First-principles data

compound & space group & system & method & remark & formation enthalpy [eV] \\
\hline
yttrium scandium indium nitride (Y$_{2}$ScInN$_{4}$) & R3m & $\mathrm{In_{Y}}^{0}$ (site 1 of 2), 32-atom cell, chemical potentials of the pure elements & SevenNet-0 (machine-learned potential) & - & 3.75 \\
4H-tin disulfide & - & $\mathrm{V_{S}}^{0}$ (site 2 of 2), 24-atom supercell, S-rich conditions & PBE+D3(BJ) & - & 1.80 \\
tungsten molybdenum silicide (WMoSi$_{4}$) & C2/m & $\mathrm{Mo_{W}}^{0}$, 36-atom cell, chemical potentials of the pure elements & DFT-PBEsol & - & -0.47 \\
double perovskite strontium aluminum tantalate & Fm$\bar{3}$m & $\mathrm{Al_{Ta}}^{0}$, 40-atom cell, chemical potentials of the pure elements & LAK & doubtful: it includes the strain energy of another functional's geometry & 5.61 \\